Computed values

Task: estimate the DFT (r2SCAN) result for Sn3CuAu2 (Cmcm).
Answer: heat of formation -0.07 eV per atom

Task: estimate the DFT-PBEsol result for a zirconium-for-yttrium substitution in GaRh2YSi (P4/nmm) (1 of 8 replaced) (remark: doubtful).
Answer: energy of substitution 0.78 eV

Q: What does hybrid DFT (HSE06) give for a neutral antimony-site vacancy (site 1 of 2) in Al3As2Sb (Pm) (48-atom supercell, referenced to the pure elements)?
A: The formation energy E_f is 3.46 eV.

Task: estimate the MACE-MPA-0 (machine-learned potential) result for Sn2FeSrBa2O9 (P3m1).
Answer: bulk modulus B_0 123 GPa

Task: estimate the DFT (r2SCAN) result for an Ag2Pd(001) slab (I4/mmm) (thickness t = 11.8 Å).
Answer: DOS within ~0.2 eV of E_F 0.349 states/eV per atom

Task: estimate the PBEsol+DMFT result for an Al3Rh2Nb(110) slab (P4/mmm) (thickness t = 4.2 Å).
Answer: largest long-lived d-shell local moment in the paramagnetic state 0.059 μB, maximum instantaneous local moment of a d shell 1.760 μB and QP mass enhancement 1.080

Q: What does hybrid DFT (HSE06) give for a Zn2PdBa(001) slab (Cmcm) (thickness t = 3.8 Å) (remark: doubtful: it includes the strain energy of another functional's geometry)?
A: The surface energy σ is 0.64 J/m².

Task: estimate the DFT (LDA) result for neutral interstitial boron in PdRh2 (P-3m1) (27-atom supercell).
Answer: DOS within ~0.4 eV of E_F 1.486 states/eV per atom